Calculated properties

formula  system  functional  remark  ETS − E(site⁰) − E(H2O, gas) [eV]  final-state energy relative to the isolated neutral site and gas-phase H2O [eV]
a regular Si-O bond near the interface of HfO2/nitrided SiO2 on Si(001)  1.4 Å into the amorphous SiO2 from interface 2, the first interface of SiO2 with HfO2, total charge 0, reaction: Si-O + H2O → Si-OH + H-O  RPBE  one path at one site in one model; not checked against measurements  1.43  0.96